Simulation summary

Formula, Space group, Theory, Result
MnSe, P63mc, r2SCAN and HSE06, elastic constant (C11) 70.9 GPa; elastic constant (C12) 42.8 GPa; elastic constant (C13) 40.3 GPa; elastic constant (C33) 82.8 GPa; elastic constant (C44) 12.5 GPa
rhombohedral KCd(NO₂)₃, R3, r2SCAN, elastic constant (C15) 0.0 GPa
Si clathrate VIII, -, r2SCAN, elastic constant (C11) 159 GPa; elastic constant (C12) 50.4 GPa; elastic constant (C44) 49.5 GPa
cubic ZrIrBi, F-43m, r2SCAN, elastic constant (C11) 233 GPa; elastic constant (C12) 103 GPa; elastic constant (C44) 61.7 GPa